Computed values

According to RPBE, bcc elemental iron(111) surface (4.0 Å thin film) has an average DOS within approximately ±0.2 eV of the Fermi level of 1.151 states/eV per atom, a spin polarization near E_F of -7.98 % and a maximum spin magnetic moment on a single atom of 2.791 Bohr magnetons.
At the HSE03 level, a 2D form of monoclinic SnSSe (No. 11) (layer count 1) shows an electron affinity χ of 5.11 eV.
According to PET-OMat-S (machine-learned potential), tetragonal Hg2In (No. 139) has a stiffness matrix element C11 of 31.37 GPa, a stiffness matrix element C12 of 31.17 GPa, a stiffness matrix element C13 of 27.59 GPa, a stiffness matrix element C33 of 37.85 GPa and a stiffness matrix element C44 of 4.66 GPa.
At the r²SCAN level, neutral interstitial He in orthorhombic K2ZrO3 (potassium metazirconate) (No. 62) (24-atom host supercell) shows a maximum host-atom displacement Δr_max of 0.158 Å.